Computed values

We ran r²SCAN on an O atom (bonded to 1 Ga and 2 Zn; 3.54 Å from the defect) at interstitial H (charge -1; as a hydroxyl; nearest metals Zn at 2.4 Å, Zn at 2.4 Å, In at 2.5 Å, Ga at 2.6 Å and In at 2.6 Å) in a-InGaZnO4 obtained at a quenching rate of 270 K ps⁻¹ (remark: not checked against measurements; a learned potential made the glass; metals trap two of the electrons, and in HSE06 such forms are almost never as stable as charge +1; without the cell's charged background, about 0.2 eV higher per unit of positive charge; with the core hole its sign may differ) and found that its O 1s binding energy shift in the initial-state approximation, relative to the O mean in the pristine film is -0.27 eV and its O 1s binding energy shift without final-state effects, relative to the same atom in the absence of the defect is -0.17 eV.